DFT results

Formula; Space group; Method; Density of electronic states g(E) within roughly 0.2 eV on either side of the Fermi level [states/eV per atom]; Maximum site-projected spin moment [μB]; Maximum absolute site-resolved orbital moment m_orb [μB]
Co2Pd2Cu; I4mm, No. 107; r2SCAN+SOC; 0.738; 1.995; 0.093